Simulation summary

Within SevenNet-l3i5+D3(BJ) (machine-learned potential), VF5 (space group P4/n) (at 6 GPa) is found to have a wavenumber of the lowest-lying optical phonon at the Brillouin zone centre (negative if imaginary) of 124.0 cm⁻¹. Within DFT-PBEsol, Y2W2O9 (space group P-1) is found to have a wavenumber of the lowest-lying optical phonon at the Brillouin zone centre (negative if imaginary) of 80.74 cm⁻¹, a mean electronic dielectric constant ε∞ of 4.957 and a mean long-wavelength refractive index of 2.226.